Calculated properties

When a Ge dangling bond (backed by three Ge) near the interface of SiO2 on Ge(001) (1.1 Å into the Ge from interface 2, total charge 0, reaction: Ge• + H2O → Ge-OH + H) is calculated with LC-ωPBE (remark: one path at one site in one model; the released atom ends up bonded, not free; not checked against measurements), the total-energy change from initial to final state is 0.98 eV.
We ran RPBE on an O vacancy near the interface of SiO2 on Si0.5Ge0.5(001) strained to Si (0.9 Å into the Si0.5Ge0.5 from interface 1, total charge 0, reaction: among the atoms of Si-Si + NH3, a step that breaks N-H and forms Si-H) (remark: one path at one site in one model; not checked against measurements) and found that its total-energy change from initial to final state is -0.11 eV.